DFT results

Experimentally, CsBr (Pm-3m) has a band gap of 7.3 eV (CsCl type, mostly low-temperature values). HSE06@PBE gives CsCl-type cesium bromide (Pm-3m) a calculated band gap of 5.34 eV. PBE0@PBE predicts that lanthanum yttrium oxide (P-3m1) ((0001) biaxial strain, ε = -3%) has a calculated band gap of 6.52 eV. hybrid DFT (HSE06) gives cubic RbCdF3 (Pm-3m) a calculated band gap of 5.16 eV. hybrid DFT (HSE06) predicts that ScCu2GaO4 (P-3m1) (-0.8% uniaxial strain along [0001]) has a calculated band gap of 2.56 eV. DFT (r2SCAN) gives MnKRbF4 (I4mm) a calculated band gap of 2.36 eV. Experiment gives unstrained TiO2 (rutile, P42/mnm) a band gap of 3.0 eV. r²SCAN0 predicts that rutile titanium dioxide ((100) biaxial strain, ε = -1.2%) has a calculated band gap of 4.45 eV. When MnSe (NaCl type, Fm-3m) is measured, the band gap is 2.5 eV. hybrid DFT (HSE06) predicts that manganese selenide (R-3m) has a calculated band gap of 2.52 eV. DFT (LDA) gives In3Ca2As3 (P4mm) (under uniaxial strain of -0.5% in the [110] direction) a calculated band gap of 0.00 eV. vdW-DF-cx predicts that GaIn3O6 (R3) has a calculated band gap of 1.08 eV. WC gives TaNbP2 (Imm2) (+4.5% shear strain between [010] and [100]) a calculated band gap of 0.00 eV. DFT (r2SCAN) predicts that a two-dimensional crystal of vanadium(III) oxychloride has a calculated band gap of 0.23 eV. DFT-PBEsol predicts that Ge5SiN8 (Pm) (under uniaxial strain of +1% in the [010] direction) has a calculated band gap of 2.44 eV. WC gives cubic PbTiO3 (Pm-3m) a calculated band gap of 1.38 eV. When unstrained Bi2Te2Se (R-3m) is measured, the band gap is 0.3 eV. PBE0@PBE predicts that Bi2Te2Se (R-3m) ((0001) biaxial strain, ε = -1%) has a calculated band gap of 0.83 eV. hybrid DFT (HSE06) predicts that InCu2ScO4 (P-3m1) ((0001) biaxial strain, ε = +3%) has a calculated band gap of 2.00 eV. mBJ predicts that γ-nickel orthosilicate (spin-polarized, FM) has a calculated band gap of 4.39 eV. rSCAN predicts that HfZrO4 (P-4m2) has a calculated band gap of 4.76 eV. As measured, LaO (Fm-3m) has a band gap of 0 eV (NaCl type, metallic, no gap). DFT-PBE predicts that lanthanum monoxide (Fm-3m) has a calculated band gap of 0.00 eV. PBEsol+SOC predicts that Pd2La (P6/mmm) ((0001) plane strained biaxially by +2%, remaining dimensions unchanged) has a calculated band gap of 0.00 eV. hybrid DFT (HSE06) predicts that SrCaTi2O6 (I-42m) has a calculated band gap of 3.66 eV. PBE+D3(BJ) predicts that CdCs2S2O6 (R-3m) (lattice parameters set to Cs2CdSe2O6 values) has a calculated band gap of 2.67 eV. hybrid DFT (HSE06) gives MnCd3Se4 (Pmm2) a calculated band gap of 1.79 eV. HSE06@PBE predicts that GaAlN2 (Pm) has a calculated band gap of 3.07 eV. DFT-PBEsol predicts that Sc5InN6 (C2/m) has a calculated band gap of 0.43 eV.